Simulation summary

## V_O with added N near the a-Al₂O₃/a-SiO₂ interface, 1.2 angstroms inside the Al₂O₃ (amorphous) from interface 1
TASK results
remark: one site in one model; one charge is only metastable; the glass itself may hold the carrier; includes a wider rearrangement of the stack; the same calculation in HSE06 missed its lab check
(+3/+2) charge transition level above the a-Al₂O₃ VBM: -0.73 eV